Computed values

Task: estimate the derived from HSE06, and from the study of self-trapping (r2SCAN, with the carrier's self-interaction removed), with any spin-orbit correction result for Na3CuCl4 (space group Pmn21).
Answer: computed band gap, with any spin-orbit shift, less the depth of the self-trapped hole's level 2.47 eV

Task: estimate the DFT (r2SCAN) result for NaBaIrH₆ (space group F4̄3m).
Answer: binding energy of a hydrogen-like donor 166.57 meV, orbital radius of a hydrogen-like donor 5.3 Å and static permittivity that screens a point charge 9.3

Q: What does hybrid DFT (HSE06) give for SrAg2GeS4 (space group I222)?
A: The complexity factor of the holes in HSE06 is 1.1, the hole mass in HSE06, in the lightest direction is 0.31 mₑ, the hole mass in HSE06, in the heaviest direction is 0.85 mₑ, the least vertical distance from the holes' band to the next, near its edge, in HSE06 is 1.88 eV, the assured complexity factor of the holes in HSE06 is 1.1 and the assured density-of-states mass of the holes in HSE06 is 0.45 mₑ.

Task: estimate the DFT (r2SCAN) result for SbAsSe₃ (space group P2₁/c).
Answer: bulk modulus 13 GPa